Simulation summary

Task: estimate the HSE06 hybrid DFT result for monoclinic Cr₂Na₃S₆Sb (C2/m, #12).
Answer: calculated bandgap 1.30 eV

Task: estimate the r²SCAN+rVV10 result for rhombohedral Au₃Ni₃Te₈ (R3̄m, #166).
Answer: occupation n_5p per Te atom 4.3 and EF-referenced center of mass of the occupied Te 5p partial DOS -3.75 eV

Task: estimate the r2SCAN meta-GGA result for monoclinic Br₃CSc₃ (P2₁/m, #11).
Answer: ΔEf -1.50 eV/atom

Q: What does r2SCAN meta-GGA give for orthorhombic In₂IrSc (Cmcm, #63)?
A: The N(EF) with SOC is 0.46 per eV per atom.

Q: What does r2SCAN meta-GGA give for Y3Mg3RhAu2 (P-62m)?
A: The orbital-resolved DOS at EF for Y 4d (eV⁻¹ per Y atom) is 1.53, the orbital-resolved DOS at EF for Rh 4d (eV⁻¹ per Rh atom) is 0.48 and the orbital-resolved DOS at EF for Au 5d (eV⁻¹ per Au atom) is 0.071.

Q: What does r2SCAN meta-GGA give for Ti3NiIr2InAl2 (Amm2)?
A: The small-sphere absorption in water over the 400–700 nm range is 11 μm²/μm³ and the small-sphere absorption in water over the 700–1350 nm range is 2.7 μm²/μm³.

Q: What does r²SCAN+U give for orthorhombic B₇BrCo₃O₁₃ (F222, #22)?
A: The magnetic moment is 0.00 Bohr magnetons per atom.

Task: estimate the r2SCAN meta-GGA result for tetragonal CoFePt (I4mm, #107).
Answer: volume magnetization μ0M 1.64 T and spin polarization P at the Fermi energy -58 %

Q: What does r²SCAN+rVV10 give for PbV2O6 (C2/m)?
A: The B/G ratio is 1.47, the longitudinal wave speed cL is 4.12 km s⁻¹, the transverse elastic wave velocity vt is 2.46 km s⁻¹, the Debye velocity is 2.72 km s⁻¹, the T_Debye is 339 K and the minimum lattice thermal conductivity is 0.88 W/(m·K).

Task: estimate the r2SCAN meta-GGA result for tetragonal Ni₃PdSn₄Sr₂ (P4̄m2, #115).
Answer: average Bader volume of Sr 18.8 Å³, average Bader volume of Ni 18.2 Å³, average Bader volume of Pd 22.4 Å³ and average Bader volume of Sn 24.7 Å³

Q: What does r²SCAN+U give for rhombohedral FeNi₂O₆Sn (R3, #146) (remark: metallic, and in good metals electrons carry most of the heat)?
A: The B/G ratio is 2.66, the longitudinal wave speed cL is 6.85 km s⁻¹, the transverse elastic wave velocity vt is 3.43 km s⁻¹, the Debye velocity is 3.85 km s⁻¹, the T_Debye is 526 K and the minimum lattice thermal conductivity is 1.6 W/(m·K).

Q: What does r2SCAN meta-GGA give for Fe4CoGa (P4/mmm)?
A: The local magnetic moment on Co is 1.96 Bohr magnetons and the local magnetic moment on Ga is -0.10 Bohr magnetons.